Calculated properties

- Al3Ru4Ta in P4/mmm: PET-OMat-S (machine-learned potential) stiffness matrix element C44 108.2 GPa, Poisson's ratio from the Hill-averaged bulk and shear moduli 0.286, isotropic aggregate V_P 6.074 km/s, transverse elastic wave velocity in the polycrystal 3.324 km/s, θ_D from elastic constants 455.9 K
- Al2Cu3PdZr2 in P3m1: MACE-MPA-0 (machine-learned potential) frequency of the lowest Γ-point optical mode (negative values denote imaginary frequencies) 95.69 cm-1